Calculated properties

Q: What does transition-state theory on optB88-vdW//r2SCAN+rVV10 give for the reaction [C2F3O2]* + HfCl4 → Cl* + [C2F3O2]HfCl3* at a full inhibitor layer of CF3COOH (bound by CF3COOH → C2O2F3* + ½ H2; 6.1 per nm²) on pristine Cu(111) (surface cell area 1.48 nm², p = 10 Pa) (remark: not checked against measurements; from a constrained structure, not a true saddle; the top may be a constrained point on the way into the layer; with estimated vibrations)?
A: The Arrhenius activation energy at 250 °C, relative to the adsorbed state is 1.77 eV, the log10 of the first-order rate constant for reaction of the adsorbed species, in s⁻¹, at 250 °C is -4.0 and the log10 of the reaction probability per surface collision at 250 °C is -16.8.

Task: estimate the r2SCAN+rVV10 result for the reaction N-[C2H6ClSi]* + MoO2Cl2 → N-MoOCl2(O[C2H6ClSi])* at a full inhibitor layer of dichlorodimethylsilane (bound by SiMe2Cl2 + H* → SiC2H6Cl* + HCl; 2.6 per nm²), less one molecule per cell, on amorphous Si3N4 with 4.3 NH2 and 4.3 NH per 100 Å² of surface (A = 1.16 nm² per cell) (remark: not checked against measurements; its edge-sharing tetrahedra may be unusually reactive; one patch of a glass that a learned potential made; the slab has a lower form).
Answer: apparent activation energy relative to the separated reactants 1.28 eV, reaction barrier from the adsorbed state 2.56 eV and ΔEr for forming the adsorbed products from the non-interacting reactants -0.78 eV